1. Cs2 Pt3 Se2 Te2 [R3m, rhombohedral]: DFT-PBE calculated band gap 1.3 eV
2. hexagonal delafossite copper scandium oxide: a calculation of effective masses (r²SCAN on HSE06's structure, without spin-orbit coupling) mean hole mass in r2SCAN 3.29 mₑ, density-of-states mass of the electrons 2.27 mₑ, electron mass in the lightest direction 1.06 mₑ, electron mass in the heaviest direction 1.21 mₑ, electrons' distance to the next band at their edge 0.72 eV, density-of-states mass of the holes 19.70 mₑ
3. hafnium carbodiimide [Pnnm, orthorhombic]: r²SCAN+rVV10 volume 15 Å³ per atom
4. Cu4 I2 S1 [P-3m1, trigonal]: r²SCAN+D4 formation energy -0.1 eV per atom
5. Cl3 Na4 P1 Zn1 [P4/nmm, tetragonal]: r²SCAN+rVV10 with independent particles and HSE06's gap, where absorption reaches 1 per μm (remark: 0.33 eV above the gap) photon energy at which absorption reaches 1 per μm 2.36 eV
6. nickel hydride [Fm-3m, cubic]: PET-OMat rise of pressure for each kelvin at fixed volume and 300 K by a learned potential 10.18 MPa/K
7. Cs1 Ga7 [R-3m, rhombohedral]: r²SCAN+rVV10 highest plasma frequency of any direction 3.01 eV, difference between the highest and the lowest plasma frequency 2.07 eV
8. Rb1 Sc1 Si1 [P4/nmm, tetragonal]: DFT-r2SCAN net magnetic moment 0.0 μB per atom